WSiC2 (space group P3m1) | DFT-LDA | density of states within about 0.2 eV of the Fermi level: 0.351 states/eV per atom